Simulation summary

| formula | symmetry | system | method | adsorption energy of whole H2 in r2SCAN [eV] |
|---|---|---|---|---|
| Y3C4 (100) surface | P4/mnc, No. 128 | - | DFT-r2SCAN | -0.14 |
| Cu2MgSnS4 | I-42m | (110) surface | DFT-r2SCAN | -0.16 |
| Ga4Al2O9 (0001) surface | P-3c1, No. 165 | - | DFT-r2SCAN | -0.12 |
| Cu2Ge3O8 (100) surface | C2/m, No. 12 | - | DFT-r2SCAN | -0.15 |
| Lu2Mn12P7 (10-10) surface | P-6, No. 174 | - | DFT-r2SCAN | -0.29 |
| UMoSi | Pnma | (112) surface | DFT-r2SCAN | -0.67 |
| antiperovskite Ni3InN (100) surface | - | - | DFT-r2SCAN | -0.33 |
| Cs2Zn3S4 (001) surface | Ibam, No. 72 | - | DFT-r2SCAN | -0.07 |
| Dy2Er3S7 | C2/m | (001) surface | DFT-r2SCAN | -0.19 |
| ZrTaN | P4/nmm | (001) surface | DFT-r2SCAN | -0.19 |
| YHf3N4 (0001) surface | P63/mmc, No. 194 | - | DFT-r2SCAN | -0.20 |
| rock-salt HfC | Fm-3m | (100) surface | DFT-r2SCAN | -0.13 |
| chalcopyrite lithium aluminum telluride (110) surface | - | - | DFT-r2SCAN | -0.10 |
| Y3ZrN4 (201) surface | Cmmm, No. 65 | - | DFT-r2SCAN | -0.11 |
| ThCu4Al8 (101) surface | I4/mmm, No. 139 | - | DFT-r2SCAN | -0.17 |
| CuGeAsSe (010) surface | Pmn21, No. 31 | - | DFT-r2SCAN | -0.07 |
| CeCuGeH (01-12) surface | P-3m1, No. 164 | - | DFT-r2SCAN | -0.12 |
| InTi4N3 (10-10) surface | P63/mmc, No. 194 | - | DFT-r2SCAN | -0.25 |
| antiperovskite Co3InN (100) surface | - | - | DFT-r2SCAN | -0.09 |
| Gd4Bi3 | I-43d | (310) surface | DFT-r2SCAN | -0.20 |
| ErAgSb2 | P4/nmm | (001) surface | DFT-r2SCAN | -0.29 |
| NaCl-type thorium monosulfide (100) surface | - | - | DFT-r2SCAN | -0.19 |
| Na3AsSe3 (100) surface | P213, No. 198 | - | DFT-r2SCAN | -0.07 |
| SrZnAsF (102) surface | P4/nmm, No. 129 | - | DFT-r2SCAN | -0.09 |